Q: What does r2SCAN+U give for Fe2(SeO4)3 [R-3, rhombohedral]?
A: The shear modulus G is 29.2 GPa, the Young's modulus (Y) is 72.5 GPa, the Poisson's ratio ν is 0.24, the density ρ is 3.69 g/cm3, the hydrostatic bulk modulus is 46.6 GPa and the universal elastic anisotropy (A_U) is 0.33.

Task: estimate the r2SCAN + SOC result for MgMn2O8 [P-3m1, trigonal].
Answer: valence-band spin splitting 0.00 meV, VB spin-splitting coefficient α 0.00 eV Å, spin splitting of the conduction band 0.00 meV and coefficient α of the linear-in-k spin splitting in the conduction band 0.00 eV Å

Task: estimate the r2SCAN shifted to the HSE06 gap result for Hf2ZrNi4Bi4 [I-42m, tetragonal].
Answer: calculated absorption threshold measured from the band-gap energy 0.54 eV, photon energy at which the direct absorption coefficient reaches 10 μm⁻¹ 1.43 eV, 589 nm absorption coefficient due to k-conserving transitions 63 per μm and theoretical maximum power conversion efficiency of a 0.5 μm thick solar cell from direct absorption 14.0 %

Task: estimate the r2SCAN+U result for Li2AgUCl8 [P-1, triclinic].
Answer: average Bader volume per Li atom 3.8 Å^3, average Bader volume per Ag atom 22.8 Å^3, average Bader volume per U atom 17.4 Å^3 and average Bader volume per Cl atom 34.4 Å^3

Q: What does r2SCAN give for KAcZn2H8 [P-3]?
A: The E_above_hull is 36 meV atom⁻¹, the energy of cohesion is 2.46 eV/atom, the density ρ is 3.73 g/cm3 and the formation enthalpy with spin-orbit coupling is -0.289 eV/atom.

Q: What does r2SCAN+rVV10 shifted to the HSE06 gap give for LiTlDyCl5 [C2/c, monoclinic]?
A: The static refractive index n(0) is 1.79, the electronic contribution to the dielectric constant is 3.19, the refractive index at 589 nm is 1.82, the birefringence Δn at long wavelengths is 0.062, the optical anisotropy Δn (589 nm) is 0.069 and the V-number is 32.

Task: estimate the r2SCAN result for β-TiFeH [Pmma].
Answer: average on-site plus induced spin moment μ_s per Fe 0.99 μ_B

Q: What does r2SCAN+U+rVV10 give for CdFe2I2Br6 [P-3, trigonal]?
A: The shortest Fe–Br bond length is 2.40 Å, the shortest Fe–I bond length is 2.48 Å and the shortest Cd–Br bond length is 2.78 Å.

Task: estimate the r2SCAN result for Sr8In2Sn [C2/m, monoclinic].
Answer: elastic stiffness C11 33.0 GPa, elastic stiffness C12 12.0 GPa, elastic stiffness C13 10.3 GPa, elastic stiffness C22 44.5 GPa, elastic stiffness C23 14.5 GPa and elastic stiffness C33 37.3 GPa

Task: estimate the r2SCAN+rVV10 result for Fr2RbBr3 [P-3m1, trigonal].
Answer: E_f -1.95 eV/atom

Task: estimate the r2SCAN result for NiAgZn2 [P4/mmm, tetragonal].
Answer: principal EFG component V_zz at the Ni site 0.00 ×10²¹ V/m², principal EFG component V_zz at the Ag site 3.35 ×10²¹ V/m², silver electric field gradient (EFG) asymmetry parameter 0.00, principal EFG component V_zz at the Zn site 0.22 ×10²¹ V/m², zinc electric field gradient (EFG) asymmetry parameter 0.00 and Zn quadrupolar coupling constant C_Q (absolute value) 0.658 MHz

Q: What does r2SCAN+rVV10 give for CuN2F2 [C2/m]?
A: The E_f is -1.06 eV/atom.

Q: What does r2SCAN+rVV10 give for C16H16Cl2O2Sn [Cc, monoclinic]?
A: The elastic stiffness C44 is 5.0 GPa, the elastic stiffness C55 is 3.5 GPa, the elastic stiffness C66 is 2.0 GPa, the elastic stiffness C15 is 1.5 GPa, the elastic stiffness C25 is 0.1 GPa and the elastic stiffness C35 is -1.3 GPa.

Task: estimate the r2SCAN+rVV10 shifted to the HSE06 gap result for Pm3TmS6 [R-3].
Answer: n_o(589 nm) 2.48 and n (E ∥ c, λ = 589 nm) 2.44

Q: What does r2SCAN give for BaCeNiS3 [Cmcm, orthorhombic]?
A: The net spin moment is 0.00 μB per atom.

Task: estimate the r2SCAN result for gamma-TaON.
Answer: Ta 5d PDOS per atom integrated over occupied states 2.4, mean energy of the filled tantalum 5d states measured from the valence band edge -3.83 eV, O 2p PDOS per atom integrated over occupied states 4.9, mean energy of the filled oxygen 2p states measured from the valence band edge -3.37 eV, N 2p PDOS per atom integrated over occupied states 4.2 and mean energy of the filled nitrogen 2p states measured from the valence band edge -2.32 eV